| Compound | Case | Theory | Remark | Result |
|---|---|---|---|---|
| Si(111) covered by 1 ML H (one per top Si atom) | etch step (*Si)2Si(OH)2 + H2O(g) + NH3(g) → (*Si)Si(OH)3 + *SiH + NH3(g) (H2O breaking the Si-Si back bond, with NH3 as the proton's relay; once the site has reacted with 1 H2O), surface area of 1.15 nm² per cell | transition-state theory on rev-vdW-DF2//r²SCAN+rVV10 | r2SCAN+rVV10 missed its lab check on barriers; a higher saddle may lie on the way | log10 of the rate constant (s⁻¹) from the adsorbed state at 25 °C -5.4; log10 of the rate constant (s⁻¹) from the adsorbed state at 250 °C 1.9; log10 of the rate constant (s⁻¹) from the adsorbed state at 600 °C 5.9 |
| otherwise clean Si0.5Ge0.5(001)-2×1 with its in-plane lattice constant fixed to that of Si (strain −2.0%) | reaction SiH3* → SiH2* + H* (decomposition of an adsorbed fragment; the group's H moves to a surface Si atom that is three or more bonds from its site, and its Si atom bonds to a surface Ge atom that is two bonds from its site) at the two atoms of one dimer (Si-SiH3 and Si-H), A = 2.36 nm² per surface cell | transition-state theory on r²SCAN+rVV10 | this method missed its lab check on barriers; a spin crossing wasn't calculated; a state with two lone dangling bonds may have a lower, spin-polarized form; a structure isn't fully relaxed; one random arrangement of the alloy; the reference surface relaxed to a lower form | common logarithm of the reaction rate constant over the barrier (s⁻¹) at T = 400 °C 5.6; common logarithm of the reaction rate constant over the barrier (s⁻¹) at T = 600 °C 7.2; common logarithm of the reaction rate constant over the barrier (s⁻¹) at T = 800 °C 8.2; common logarithm of the reaction rate constant over the barrier (s⁻¹) at T = 1000 °C 8.9 |
| SiO2(101) surface (α-cristobalite) bearing 4.9 OH/nm² as single silanols | reaction O-Hf(OEt)3* + H2O → O-Hf(OH)(OEt)2* + EtOH (co-reactant's ligand exchange; following O-H* + Hf(OEt)4 → O-Hf(OEt)3* + EtOH; the grafted Hf is bonded to one O and one OH of the surface), A = 1.63 nm² per surface cell | transition-state theory on rev-vdW-DF2//r²SCAN+rVV10 | r2SCAN+rVV10 missed its lab check on barriers; the products lie above the transition state | log10 of the rate constant in s⁻¹ from the adsorbed state at 100 °C 9.7; log10 of the rate constant in s⁻¹ from the adsorbed state at 200 °C 10.3; log10 of the rate constant in s⁻¹ from the adsorbed state at 300 °C 10.7; log10 of the rate constant in s⁻¹ from the adsorbed state at 400 °C 10.9 |